Calculated properties

Calculations on the Be–P complex (Be(Ga)–P(N)) in wurtzite GaN (#186) (charge 0, spin 1/2, about Cs symmetry, nucleus: Ga with 3 N at 1.92 to 1.94 Å and 1 P at 2.24 Å, 2.24 Å from the atom with the most spin, mean of 2 alike) with DD-PBE0 on HSE06 geometries (remark: the isotropic part lacks core polarization) yield a Fermi contact term for ⁶⁹Ga of -37.6 MHz and a dipolar hyperfine coupling T(⁶⁹Ga) (A∥ = A_iso + 2T) of 4.47 MHz.

Calculations on the Ca–Cl complex (Ca(Ga)–Cl(O)) in β-Ga2O3 (#12) (charge +2, spin 1, on the Ga site with 4 O at a mean 1.84 Å and the O site with 3 Ga at a mean 1.91 Å, about C1 symmetry, nucleus: Ga with 6 O at 1.88 to 2.07 Å, 3.89 Å from the atom with the most spin) with HSE06 (remark: the isotropic part lacks core polarization) yield a Fermi contact term for ⁶⁹Ga of -50.4 MHz and a dipolar hyperfine coupling T(⁶⁹Ga) (A∥ = A_iso + 2T) of -1.08 MHz.